Simulation summary

Q: What does DFT-PBE give for tetragonal hafnium oxide?
A: The energy relative to the P21/c phase is 51.23 meV atom⁻¹.

Task: estimate the DFT-r2SCAN result for orthorhombic zirconium diselenide (ZrSe₂) (space group No. 29).
Answer: energy relative to the P21/c phase 40.36 meV atom⁻¹

Q: What does revTPSS give for TiVO4 (space group Pmn21) (remark: doubtful: it includes the strain energy of another functional's geometry)?
A: The energy relative to the P21/c phase is 17.09 meV atom⁻¹.

Q: What does LDA+U give for orthorhombic iron(III) tantalate (FeTaO₄) (space group No. 65) (remark: not the ground state; doubtful: it includes the strain energy of another functional's geometry)?
A: The energy relative to the P21/c phase is -4.45 meV atom⁻¹.

Q: What does DFT-r2SCAN give for Bi2O3 (space group P-4b2)?
A: The energy relative to the P21/c phase is 267.4 meV atom⁻¹.

Q: What does DFT-PBE give for tetragonal tungsten trioxide (space group No. 130) (remark: doubtful: it includes the strain energy of another functional's geometry)?
A: The energy relative to the P21/c phase is 2.21 meV atom⁻¹.

Task: estimate the optB86b-vdW result for rutile-type zirconia (remark: doubtful: it includes the strain energy of another functional's geometry).
Answer: energy relative to the P21/c phase 69.75 meV atom⁻¹

Task: estimate the PBE+D3(BJ) result for bridgmanite (magnesium metasilicate) (space group No. 62) (remark: doubtful: it includes the strain energy of another functional's geometry).
Answer: energy relative to the P21/c phase 134.7 meV atom⁻¹